First-principles data

## wurtzite AlN with Y on 41.7% of the cation sites, stress-free, one quasi-random Al28Y20N48 cell, lowest unconstrained path found for polarization reversal in 48 formula units
HSE06 on r2SCAN+rVV10 geometries results
calculated energy band gap (at the transition state): 3.37 eV

## Ti2N (space group P42/mnm), Si on Ti's site
DFT-r2SCAN results
local magnetic moment on Si: 0.0 Bohr magnetons
Ω_rel: -0.7 Å³
d_min(Si-N): 1.89 Å

## a-In–Ga–Zn–O with cation ratio In:Ga:Zn = 1:1:4, Zn atom (bonded to 4 O at 1.93 to 2.04 Å), melt-quench model no. 1, without defects
LAK on r2SCAN geometries results
remark: such values missed their lab check; a learned potential made the glass
⁶⁷Zn quadrupole coupling constant (C_Q): 15.5 MHz

## single F atom inserted into amorphous Ti42Si8N50, in one cell, at the highest saddle of the easiest endless path, with nearby atoms Ti 2.01, Ti 2.03, Ti 2.07, N 2.30, Ti 2.49 Å away, without zero-point energy
PBEsol on rescaled r2SCAN geometries results
remark: not checked against measurements; for H in metallic glasses such barriers are mostly above the measured ones; a learned potential made the glass
activation energy Q_p for permeation from gaseous F2 on a per-atom basis: -1.88 eV

## chlorine incorporated in place of oxygen in an amorphous In-Ga-O network (In-to-Ga ratio of 3 to 1), averaged over sites, E_F = CBM, ½Cl2 and ½O2 references
DD-PBE0 results
remark: a learned potential made the glass; not checked against measurements; some sites trap no further electrons
defect formation energy E^f[X^q] for q = +1: 2.37 eV

## β-Si3N4(0001) with 6.0 NH2 and 6.0 NH per nm², B atom (bonded to 3 C, and to N of the surface) of intact adsorbed BMe3, coverage 0.67 per nm²
HSE06 ΔSCF on r2SCAN+rVV10 geometries results
remark: its lab check passed, but had no case like this
B 1s BE (vs. E_vac of the adsorbate-free surface, one-point calibration to experiment): 192.05 eV

## S segregants at the asymmetric 52.2° Σ75 (3 -4 0)/(2 -11 10) grain boundary in fcc Cu, lowest arrangement found, 8.34 solute atoms per nm²
PBEsol + Landauer transport results
remark: the same calculation in r2SCAN missed its lab check on pure metals' clean boundaries; the solute changed the boundary's structure; a lower structure may exist
change in specific resistance relative to the clean grain boundary: 1.157 fΩ m²
resistance-area product: 1.35 fΩ m²
electron reflection coefficient R (mean): 61.3 %
area-normalized Landauer conductance: 0.4529 ×10¹⁵ S/m²

## TiC (space group Fm-3m), B hopping between interstitial positions
r2SCAN+rVV10 + harmonic transition-state theory on rescaled r2SCAN geometries and vibrations results
remark: not checked against measurements; most of the impurity would be trapped at vacancies, so a measured diffusivity would be lower
log10 diffusivity (m²/s, T = 100 °C): -24.5
log10 diffusivity (m²/s, T = 400 °C): -16.4
log10 diffusivity (m²/s, T = 800 °C): -12.7
activation energy for diffusion from the Arrhenius slope at 400 °C: 1.34 eV
base-10 logarithm of the Arrhenius prefactor for diffusion in m²/s at 400 °C: -6.3

## a-In-Ga-Zn-O (In:Ga:Zn = 2:3:1) containing an H_i defect, mean of the samples
DD-PBE0 results
remark: a learned potential made the glass; not checked against measurements; some of its traps are shallow in r2SCAN, and may ionise in a larger cell
thermodynamic (+1/-1) level measured downwards from the conduction band minimum, with the site optimized separately for each charge state: -0.12 eV

## Co native oxide surface model: wurtzite CoO(0001), 5.7 OH/nm², all bridging, reaction [C4H9S]* + Ru(EtCp)2 → EtCp* + [C4H9S]Ru(EtCp) (Ru(EtCp)2 = bis(ethylcyclopentadienyl)ruthenium) at a full inhibitor layer of butanethiol (bound by BuSH + OH* → C4H9S* + H2O; 5.7 per nm²), slab cell with a surface area of 1.40 nm²
optB88-vdW//r2SCAN+rVV10 results
remark: not checked against measurements; a structure isn't fully relaxed; from a constrained structure, not a true saddle; this method nearly closes the oxide's gap
energy of the transition state with respect to the separated reactants: 9.17 eV
activation barrier relative to the adsorbed state: 9.86 eV

## reaction RhCp(CO)2(g) → Rh(s) + 19/4 C(s) + CO2(g) + 5/4 CH4(g)
RPBE//rev-vdW-DF2 results
remark: this method missed its lab check, putting depositions too far uphill
electronic reaction energy ΔE_r: -2.49 eV
Gibbs free energy of reaction at 200 °C and 1 bar partial pressure of each gas: -2.91 eV
Gibbs free energy of reaction at 300 °C and 1 bar partial pressure of each gas: -3.00 eV
Gibbs free energy of reaction at 400 °C and 1 bar partial pressure of each gas: -3.07 eV

## rutile SnO2 (space group P42/mnm), Ga on Sn's site, charge -1, no free-carrier scattering, 1e20 defects/cm³
PBEsol (partly with r2SCAN force constants) + T-matrix and Boltzmann transport results
remark: the same calculation in r2SCAN missed its lab check on dopants that give free carriers
mean rate of pure mass-difference scattering of phonons by defects at 1.5 THz: 0.16 ns⁻¹
mean rate of pure mass-difference scattering of phonons by defects at 2 THz: 0.58 ns⁻¹
mean rate of pure mass-difference scattering of phonons by defects at 3 THz: 5.0 ns⁻¹
mean rate of pure mass-difference scattering of phonons by defects at 4 THz: 20 ns⁻¹
mean rate of pure mass-difference scattering of phonons by defects at 6 THz: 20 ns⁻¹
mean rate of pure mass-difference scattering of phonons by defects at 8 THz: 34 ns⁻¹

## (2×1) Ge(100) with one hydrogen atom chemisorbed on each atom of the surface dimers, etch step (*Ge)2(*GeH)GeF + HF(g) → (*Ge)(*GeH)GeF2 + *GeH (HF breaking the Ge-Ge back bond), 1.28 nm² slab model
RPBE//r2SCAN+rVV10 results
remark: r2SCAN+rVV10 missed its lab check on barriers
E_a (from the adsorbed state): 1.71 eV
energy of the transition state with respect to the infinitely separated reactants: 1.51 eV
backward activation energy E_a,b: 1.08 eV

## amorphous-phase InGaZnO4, one H2 molecule, bottleneck ring of one model cell (2 Ga, 1 In, 2 Zn, 5 O), center-to-nearest-atom distance 1.55 Å in the undisturbed glass, minimum contact distance 1.86 Å (H···O)
r2SCAN on r2SCAN+rVV10 geometries results
remark: not checked against measurements; a learned potential made the glass; bonds of the glass change; for the intact gas, which may also react with the glass
permeation activation energy E_P (maximum along the most favorable pathway through the glass, measured from the free gas): 1.87 eV

## otherwise bare Si(001)-(2×1), reaction GeH2* → GeH* + H* (decomposition of an adsorbed fragment; the group's H moves to a surface Si atom that is bonded to its site) bridging neighbouring atoms of two dimers in one row (Si and Si), lateral cell area of 2.36 nm²
RPBE//r2SCAN+rVV10 results
remark: not checked against measurements; a state with two lone dangling bonds may have a lower, spin-polarized form
reaction energy ΔE: -0.26 eV

## gaseous ZnCl(OH), name: chloro(hydroxo)zinc
ωB97X-D3(BJ) results
harmonic wave number ν̃ of vibration 1 of 6 in order of increasing energy: 135 cm-1
harmonic wave number ν̃ of vibration 2 of 6 in order of increasing energy: 142 cm-1
harmonic wave number ν̃ of vibration 3 of 6 in order of increasing energy: 419 cm-1
harmonic wave number ν̃ of vibration 4 of 6 in order of increasing energy: 704 cm-1
harmonic wave number ν̃ of vibration 5 of 6 in order of increasing energy: 767 cm-1
harmonic wave number ν̃ of vibration 6 of 6 in order of increasing energy: 3918 cm-1

## a-In–Ga–Zn–O with cation ratio In:Ga:Zn = 2:2:1, O atom (bonded to 2 In and 1 Ga; 3.12 Å from the defect) at interstitial H (charge +1; as a hydroxyl; nearest metals Zn at 2.4 Å, Zn at 2.4 Å, In at 2.7 Å, In at 3.4 Å and Ga at 3.5 Å)
DFT-r2SCAN results
remark: such values missed their lab check; a learned potential made the glass
C_Q (e²qQ/h) of ¹⁷O: 4.04 MHz
η (EFG): 0.56

## an extra Al atom in hydrogenated amorphous silicon carbide (SiC:H) with 42% H, Fermi level at mid-gap
HSE06 on r2SCAN geometries results
remark: not checked against measurements; the glass is a bond-switching model; no lower charge was tried
most stable charge state: 0.00 e

## SiH4 adsorbed on an α-cristobalite SiO2(101) slab carrying 4.9 Si-CH3 per nm², coverage 0.61 × 10¹⁴ cm⁻², molecular state
rev-vdW-DF2//r2SCAN+rVV10 results
remark: not checked against measurements
adsorbate binding energy E_b (more negative = stronger binding): -0.15 eV

## gaseous GeMe4, name: tetramethylgermane
binary-encounter-Bethe (BEB) theory on Hartree-Fock orbitals with an ωB97M-V threshold results
remark: not checked against measurements
total EI cross section (12 eV): 0.834 Å²
total EI cross section (15 eV): 2.18 Å²
total EI cross section (20 eV): 5.98 Å²
total EI cross section (30 eV): 11.2 Å²
total EI cross section (50 eV): 15.2 Å²
total EI cross section (70 eV): 15.8 Å²

## Si-Si bond scission by HF2⁻(aq) across the SiF-Si dimer of the H-passivated Si9 cage cut from Si(100) to model silicon, 3 added explicit waters, c(etchant) = 1 mol/L, along the associative path
ωB97M-V/C-PCM//B3LYP-D4 results
remark: this method missed its lab check
G_rel of the product complex (25 °C, reference: infinitely separated reactants): -105.4 kJ mol⁻¹

## gas-phase dissociation SnMe3(dmae)⁻ → SnMe3 + dmae⁻, dmae: 2-dimethylaminoethoxo
ωB97M-V//ωB97X-D3(BJ) results
remark: not checked against measurements; the ion is at best metastable; a dipole-bound anion wouldn't show in this basis
energy of dissociation at 0 K: 1.44 eV

## the gas-phase dissociative electron attachment e⁻ + SiCl3(OH) → SiCl2(OH) + Cl⁻
PBE0-D3(BJ)//ωB97X-D3(BJ) results
remark: not checked against measurements
thermodynamic energy threshold E_thr at 0 K: 1.16 eV

## NHNH* → NHN* + H* on Mo(321)
rev-vdW-DF2 results
remark: this method missed its lab check
forward activation barrier from the adsorbed reactant: 1.04 eV
transition-state energy referenced to the vapour-phase reactant: -2.55 eV

## Rb + Y system (two neutral atoms in free space), lowest state found, referenced to the free atoms
scalar-relativistic Hartree-Fock results
remark: not checked against measurements
E_int at R = 1.3 Å: 72.41 eV
E_int at R = 1.4 Å: 51.82 eV
E_int at R = 1.5 Å: 37.53 eV
E_int at R = 1.6 Å: 27.44 eV
E_int at R = 1.8 Å: 15.12 eV
E_int at R = 2 Å: 8.488 eV

## gas-phase dissociative ionization e⁻ + Al(OiPr)2 → Al(OiPr)⁺ + OiPr + 2 e⁻
r2SCAN-D4//ωB97X-D3(BJ) results
remark: not checked against measurements
thermodynamic energy threshold E_thr at 0 K: 11.20 eV

## Zn replacing Si at a (110) twin boundary in NiSi (MnP-type), solute coverage 1.47 atoms/nm²
PBEsol + Landauer transport results
remark: the same calculation in r2SCAN missed its lab check on pure metals' clean boundaries; may not be converged
change in specific resistance relative to the clean grain boundary: 0.030 fΩ m²
resistance-area product: 1.18 fΩ m²
electron reflection coefficient R (mean): 42.2 %
area-normalized Landauer conductance: 0.3568 ×10¹⁵ S/m²

## the reactant complex of the gas-phase protolysis Cu(Me-amd) + N2H4 → Cu(NH2NH) + HMe-amd, singlet; HMe-amd: N,N'-dimethylacetamidine, Me-amd: N,N'-dimethylacetamidinate
PW6B95-D3(BJ)//ωB97X-D3(BJ) results
remark: not checked against measurements
ΔH(298 K) relative to separated reactants: -123.9 kJ mol⁻¹

## Pt5Al3 (space group Pbam), at the r2SCAN equilibrium geometry, lattice constants ordered c < a < b
DFT-r2SCAN results
G/A (ballistic) across (111): 0.351 ×10¹⁵ S/m²

## Ge at the coincidence interface of Cu(111) with Ru(0001), substituting for Cu 3.2 Å from the interface plane, one solute atom per 0.72 nm², matched at 13:12 surface cells, rotated by 16.1°, Ru strained by -2.7% and -2.7%
DFT-r2SCAN results
remark: not checked against measurements; an idealized interface, with no sites tried inside the Ru
ΔE_seg (bulk Cu substitutional reference, negative = exothermic segregation): -0.04 eV

## Rh + Os system (two neutral atoms in free space), lowest state found, referenced to the free atoms
scalar-relativistic PBE0 results
remark: not checked against measurements
E_int at R = 0.9 Å: 398.6 eV
E_int at R = 1 Å: 237.9 eV

## Al2NiSc (space group Cmcm)
PBEsol + Boltzmann transport results
remark: the same calculation in r2SCAN missed its lab check
phonon-limited electrical resistivity along a at 373 K: 16.1 micro-ohm cm
ρ_b(373 K), phonon-limited: 28.9 micro-ohm cm
c-axis phonon-limited resistivity at 373 K: 34.5 micro-ohm cm
average electrical resistivity over crystal directions at 373 K, phonon scattering only: 23.9 micro-ohm cm